[HSE06 on r2SCAN geometries] a-Ga-Zn-O (cation ratio Ga:Zn = 2:1), O atom (bonded to 2 Ga and 1 Zn at 1.82 to 2.01 Å) (the higher in coupling of 2 such), pristine, quenched model 7 (remark: such values missed their lab check; a learned potential made the glass): ¹⁷O quadrupolar coupling constant C_Q = 5.22 MHz
[HSE06 on r2SCAN geometries] amorphous In-Ga-Zn oxide (In:Ga:Zn = 2:3:1), O atom (bonded to 1 Ga and 2 Zn at 1.77 to 1.88 Å), defect-free, quenched sample 7 (remark: such values missed their lab check; a learned potential made the glass): ¹⁷O quadrupolar coupling constant C_Q = 4.44 MHz
[r2SCAN meta-GGA] amorphous In-Ga oxide (In:Ga = 1:2), O atom (bonded to 1 In and 2 Ga; 2.92 Å from the defect) at an O vacancy holding one H (charge +1; as H on metal; the missing O was bonded to 2 Ga; nearest metals Ga at 1.8 Å, Ga at 2.0 Å, Ga at 2.7 Å, In at 3.3 Å and In at 3.6 Å) (remark: such values missed their lab check; a learned potential made the glass): ¹⁷O quadrupolar coupling constant C_Q = 4.73 MHz, quadrupole asymmetry parameter η = 0.30
[HSE06 on r2SCAN geometries] amorphous InGaZnO4 (cooled at 270 K/ps), O atom (neighbours Ga at 1.92 Å (which has 4 O), Zn at 2.16 Å (4 O), In at 2.16 Å (6 O), In at 2.23 Å (5 O); 1.53 Å from the defect) at an O vacancy (charge +2; the missing O was bonded to 1 In and 2 Ga; nearest metals Ga at 2.0 Å, In at 2.1 Å, In at 2.8 Å, Ga at 3.0 Å and Ga at 3.1 Å) (remark: such values missed their lab check; a learned potential made the glass): ¹⁷O quadrupolar coupling constant C_Q = 1.87 MHz, quadrupole asymmetry parameter η = 0.23
[LAK on r2SCAN geometries] a-In-Ga-O (cation ratio In:Ga = 1:5), O atom (neighbours Ga at 1.80 Å (which has 4 O), Ga at 1.84 Å (3 O); 3.26 Å from the defect) at an O vacancy holding one H (charge -1; as H on metal; the missing O was bonded to 1 In and 2 Ga; nearest metals Ga at 1.8 Å, In at 2.1 Å, Ga at 2.1 Å, Ga at 3.4 Å and Ga at 3.6 Å) (remark: such values missed their lab check; a learned potential made the glass; metals trap two of the electrons, and in HSE06 such forms are almost never as stable as charge +1): ¹⁷O quadrupolar coupling constant C_Q = 3.99 MHz, quadrupole asymmetry parameter η = 0.73
[r2SCAN meta-GGA] amorphous In2O3, O atom (bonded to 4 In; 3.21 Å from the defect) at two interstitial H from a split H2 (charge 0; as one H on metal and a hydroxyl; the metals nearest to either H are In at 1.7 Å, In at 2.7 Å, In at 2.8 Å, In at 2.9 Å and In at 3.2 Å) (remark: such values missed their lab check; a learned potential made the glass; includes a lasting rearrangement of the glass): ¹⁷O quadrupolar coupling constant C_Q = -1.66 MHz, quadrupole asymmetry parameter η = 0.57
[r2SCAN meta-GGA] amorphous 1:4:1 indium-gallium-zinc oxide, O atom (bonded to 2 Ga and 1 Zn; 3.99 Å from the defect) at interstitial H (charge -1; as a hydroxyl; nearest metals Ga at 2.3 Å, Ga at 2.5 Å, Ga at 2.5 Å, Ga at 2.6 Å and Ga at 2.7 Å) (remark: such values missed their lab check; a learned potential made the glass; it may ionize in a larger cell; metals trap two of the electrons, and in HSE06 such forms are almost never as stable as charge +1): ¹⁷O quadrupolar coupling constant C_Q = 4.71 MHz, quadrupole asymmetry parameter η = 0.32
[HSE06 on r2SCAN geometries] amorphous 5:1:3 indium-gallium-zinc oxide, O atom (neighbours Ga at 1.81 Å (which has 4 O), In at 2.10 Å (6 O), In at 2.27 Å (5 O); 3.37 Å from the defect) at an O vacancy (charge 0; the missing O was bonded to 4 In; nearest metals In at 1.8 Å, In at 1.9 Å, In at 1.9 Å, In at 3.6 Å and In at 3.7 Å) (remark: such values missed their lab check; a learned potential made the glass): ¹⁷O quadrupolar coupling constant C_Q = 5.86 MHz, quadrupole asymmetry parameter η = 0.58